HSE06 gives BaSrI4 (space group P2/m) a theoretical least direct gap of 4.43 eV and a theoretical band gap with spin-orbit coupling of 4.15 eV. HSEsol gives Zn2Al2Se5 (space group C2) a formation energy of -0.94 eV per atom. r2SCAN predicts that a ScZr2N3(10-13) slab (space group P-3m1, trigonal) has a work function of 2.28 eV. r2SCAN predicts that Ca2Bi2O7 (space group Imma, orthorhombic) has a density of 6.52 g/cm³, an energy above competing phases of -19 meV/atom and a cohesive energy of 4.46 eV/atom. r2SCAN+rVV10 predicts that In2GaAlAs4 (space group R3m, rhombohedral) has a volume of 25.3 Å³ per atom. r2SCAN predicts that a Nb3Co3CuInSn2(011) slab (space group Imm2, orthorhombic) (spin-restricted) (remark: may be polar) has a surface energy of 2.11 J/m². a calculation of effective masses (r2SCAN on HSE06's structure, without spin-orbit coupling) predicts that SiC (space group Pbca) has a density-of-states mass of the electrons of 0.68 mₑ, a density-of-states mass of the holes of 0.96 mₑ, a mean hole mass of 0.88 mₑ, an electrons' least distance to the next band, among the states near their edge of 0.13 eV, an electron mass in the lightest direction of 0.35 mₑ and an electron mass in the heaviest direction of 0.64 mₑ. When SiC (6H, P63mc) is measured, the hole mass is 1 m_e. When SiC (α, P63mc) is measured, the electron mass is 0.6 m_e (averaged effective mass). r2SCAN gives Ti4WC4N (space group P6_3/mmc, hexagonal) a shear modulus of 215 GPa and a Young's modulus of 520 GPa. HSE06 gives Sr2TiGeO6 (space group Fm-3m) a theoretical least direct gap of 4.40 eV. r2SCAN predicts that the (110) surface of Li4YbMg4 (space group I4/mmm) (remark: on (110), next to Li, Mg and Yb) has an energy of N2's fragments side by side in r2SCAN of -3.44 eV. r2SCAN+rVV10 predicts that copper tantalum telluride (space group P3m1, trigonal) has a bulk modulus of 42 GPa. r2SCAN predicts that K2NaSr2GaAs2Te2 (space group Ibam, orthorhombic) has a volume of 32.3 Å³ per atom. r2SCAN+U gives molybdenum trioxide (space group P2_13, cubic) a formation energy of -1.83 eV per atom. In experiments on MoO3 (orthorhombic, Pnma), the formation enthalpy is -745.17 kJ/mol (298.15 K, combustion calorimetry). r2SCAN predicts that Ti2ReCoNiGa (space group P3m1, trigonal) has a density of 9.70 g/cm³, an energy above competing phases of 36 meV/atom, a cohesive energy of 5.33 eV/atom and a states at Fermi level of 0.24 per eV per atom. r2SCAN+rVV10 gives RbCdAs (space group P4/nmm, tetragonal) a volume of 28.8 Å³ per atom. r2SCAN predicts that AgAl15O24 (space group R3, rhombohedral) (remark: the magnetic order is undecided) has a magnetic moment of 0.05 μB per atom. r2SCAN predicts that an YZrRe2Os2(100) slab (space group C2/m, monoclinic) has a surface energy of 2.54 J/m². r2SCAN gives Rb2InGaF6 (space group Fm-3m, cubic) a volume of 17.9 Å³ per atom. r2SCAN+rVV10 predicts that PbSc2Se4 (space group Pnma, orthorhombic) has a shear modulus of 32 GPa and a Young's modulus of 83 GPa. r2SCAN gives aluminum phosphide (space group I-43d, cubic) a theoretical least direct gap of 1.38 eV. When AlP (phase not stated) is measured, the smallest direct gap is 3.62 eV (77 K). r2SCAN+D4 gives Ta2MoTe6 (space group C2/m, monoclinic) a barrier to sliding of 1.99 meV/Å² and a barrier to sliding, at the harder gap if there are two of 1.99 meV/Å². HSE06 gives LaAlTeO6 (space group P-31c) a volume of 12.9 Å³ per atom. r2SCAN gives Ni6TlInN2 (space group Fm-3m, cubic) a density of 10.13 g/cm³, an energy above competing phases of 34 meV/atom, a cohesive energy of 4.23 eV/atom and a states at Fermi level of 0.33 per eV per atom. HSE06 predicts that Cs2Ge2SiO7 (space group Pmn2_1, orthorhombic) has a theoretical band gap of 4.84 eV. r2SCAN predicts that a Ta5Re2Pd(112) slab (space group P4/mmm, tetragonal) has a surface energy of 2.78 J/m². r2SCAN gives Al3RuO6 (space group R-3c, rhombohedral) a magnetic moment of 0.00 μB per atom. r2SCAN+rVV10 gives a Sc6Cu2O(012) slab (space group P2_1/c, monoclinic) a surface energy of 1.75 J/m². HSE06 predicts that Sr4Zr3Ti3O16 (space group C2, monoclinic) has a theoretical least direct gap of 4.15 eV and a theoretical band gap with spin-orbit coupling of 3.71 eV. r2SCAN gives ZrRuB (space group P-62m) a bulk modulus of 236 GPa. r2SCAN predicts that K4In2O5 (space group P21/c) has a theoretical band gap of 1.97 eV. r2SCAN+U+rVV10 predicts that CoSeO3·H2O (space group P2_1/c, monoclinic) has a shear modulus of 24 GPa and a Young's modulus of 58 GPa. r2SCAN gives LaZrO3 (space group Pnma, orthorhombic) a bulk modulus of 170 GPa.